DFT results

Q: What does rev-vdW-DF2 give for an ordered monolayer of the amine C8H19N (R-NH2 → RNH2*, R = octyl) on (110) face of bare tungsten (1-molecule cell, 3.54 molecules/nm²)?
A: The number of gauche bonds in the tails is 0 per cell, the mean number of bonds to the surface is 1 per molecule and the bond length from the molecule's N to the surface's W is 2.30 Å.

Q: What does rev-vdW-DF2 give for an ordered monolayer of the sulfonic acid C12H26O3S (R-SO3H → RSO3* + ½ H2, R = dodecyl) on (0001) face of bare ruthenium (2-molecule cell, 4.54 molecules/nm²)?
A: The number of gauche bonds in the tails is 0 per cell, the mean number of bonds to the surface is 3 per molecule and the mean bond length from the molecule's O to the surface's Ru is 2.21 Å.

Q: What does rev-vdW-DF2 give for an ordered monolayer of the thiol C11H24OS (R-SH → RS* + ½ H2, R = 11-hydroxyundecyl) on (110) face of bare molybdenum (2-molecule cell, 4.09 molecules/nm²)?
A: The number of gauche bonds in the tails is 0 per cell, the mean number of bonds to the surface is 3.5 per molecule and the mean bond length from the molecule's S to the surface's Mo is 2.52 Å.

Task: estimate the rev-vdW-DF2 result for an ordered monolayer of the thiol C18H38S (R-SH → RS* + H*, R = octadecyl, H* on a surface anion) on clean anatase TiO$_{2}$(101) surface (2-molecule cell, 5.17 molecules/nm²) (remark: not every molecule is bonded to the surface; protons moved, so the layer isn't quite the equation's product).
Answer: number of gauche bonds in the tails 0 per cell, mean number of bonds to the surface 0.5 per molecule and bond length from the molecule's S to the surface's Ti 2.70 Å

Q: What does rev-vdW-DF2 give for an ordered monolayer of the thiol C12H23F3S (R-SH → RS* + H*, R = 12,12,12-trifluorododecyl, H* on a surface anion) on bare α-Al2O3(0001) (2.56 molecules per nm², 1 per cell)?
A: The number of gauche bonds in the tails is 0 per cell, the mean number of bonds to the surface is 1 per molecule and the bond length from the molecule's S to the surface's Al is 2.22 Å.

Q: What does rev-vdW-DF2 give for an ordered monolayer of the amine C12H27N (R-NH2 → RNH2*, R = dodecyl) on bare monoclinic WO3(001) (3.69 molecules per nm², 2 per cell)?
A: The number of gauche bonds in the tails is 0 per cell, the mean number of bonds to the surface is 1 per molecule and the mean bond length from the molecule's N to the surface's W is 2.34 Å.

Task: estimate the rev-vdW-DF2 result for an ordered monolayer of the thiol C4H10S (R-SH → RS* + ½ H2, R = butyl) on (110) face of bare tantalum (2-molecule cell, 5.21 molecules/nm²).
Answer: number of gauche bonds in the tails 0 per cell, mean number of bonds to the surface 3.5 per molecule and mean bond length from the molecule's S to the surface's Ta 2.52 Å

Q: What does rev-vdW-DF2 give for an ordered monolayer of the alcohol C8H18O (R-OH → RO* + H*, R = octyl, H* on a surface anion) on pristine m-HfO$_{2}$($\bar{1}$11) (1-molecule cell, 2.29 molecules/nm²)?
A: The number of gauche bonds in the tails is 0 per cell, the mean number of bonds to the surface is 1 per molecule and the bond length from the molecule's O to the surface's Hf is 2.04 Å.

Task: estimate the rev-vdW-DF2 result for an ordered monolayer of the phosphonic acid C11H25O3P (R-PO(OH)2 → RPO3H* + ½ H2, R = undecyl) on (100) face of bare copper (2-molecule cell, 4.51 molecules/nm²).
Answer: number of gauche bonds in the tails 0 per cell, mean number of bonds to the surface 2.5 per molecule and mean bond length from the molecule's O to the surface's Cu 2.06 Å

Task: estimate the rev-vdW-DF2 result for an ordered monolayer of the thiol C11H22S (R-SH → RS* + H*, R = undec-10-enyl, H* on a surface anion) on bare Cu2O(111) (4.84 molecules per nm², 3 per cell) (remark: a non-stoichiometric surface may be more stable; the molecules pull a cation off the surface, and may etch it).
Answer: number of gauche bonds in the tails 0 per cell, mean number of bonds to the surface 2 per molecule and mean bond length from the molecule's S to the surface's Cu 2.16 Å

Q: What does rev-vdW-DF2 give for an ordered monolayer of the thiol C11H24S (R-SH → RS* + ½ H2, R = undecyl) on bare Ag(111) (5.56 molecules per nm², 2 per cell) (remark: without the metal adatoms that real thiolates bind)?
A: The number of gauche bonds in the tails is 0 per cell, the mean number of bonds to the surface is 2.5 per molecule and the mean bond length from the molecule's S to the surface's Ag is 2.56 Å.

Task: estimate the rev-vdW-DF2 result for an ordered monolayer of the thiol C8H18S (R-SH → RS* + H*, R = octyl, H* on a surface anion) on bare (10$\bar{1}$0)-oriented GaN surface (2-molecule cell, 2.43 molecules/nm²).
Answer: number of gauche bonds in the tails 0 per cell, mean number of bonds to the surface 1.5 per molecule and mean bond length from the molecule's S to the surface's Ga 2.42 Å